Simulation summary

- ordered Sn0.5Ge0.5S0.75Te0.25 (space group Pm): rVV10 (remark: doubtful: two programs disagree under rVV10) effective mass of electrons 0.35 m_e
- Ba4 Cl1 F7 (space group Pm): LDA effective mass of electrons 0.48 m_e
- Br6 Cs1 Hg1 In1 (space group P312): MS-B86bl effective mass of electrons 0.71 m_e
- Sr4H5F3 (space group P-43m): GLLB-SC effective mass of electrons 1.02 m_e
- Ge1 O4 Pb1 Sr2 (space group Pmm2): PBEsol (remark: doubtful) effective mass of electrons 0.96 m_e
- As1 Br6 Li2 Rb1 (space group R-3): PBEsol effective mass of electrons 0.76 m_e
- N1 O1 Sr1 Y1 (space group P4/mmm): AM05 effective mass of electrons 0.23 m_e
- K1 Li2 P1 S4 (space group I-42m): AK13 effective mass of electrons 1.01 m_e
- Be1 Se1 Te1 Zn1 (space group Pmc21): r2SCAN effective mass of electrons 0.32 m_e
- Mg1 S2 Te4 Zn5 (space group P3m1): PBEsol effective mass of electrons 0.12 m_e
- Cu1 K4 O2 S1 Tl1 (space group P4/mmm): PBEsol+U effective mass of electrons 0.45 m_e
- Al2 As3 Ga1 (space group C2221): r2SCAN (remark: doubtful) effective mass of electrons 0.35 m_e
- Ba3 S2 Te1 (space group P-3m1): MVS effective mass of electrons 0.42 m_e
- MgCd2SeTe2 (space group Cm): PBEsol effective mass of electrons 0.10 m_e
- I7 Pb1 Sc1 Sn1 (space group Cm): PBEsol (remark: doubtful) effective mass of electrons 1.02 m_e
- Mg6 S1 Se5 (space group C2/m): SCAN+rVV10 (remark: doubtful) effective mass of electrons 0.30 m_e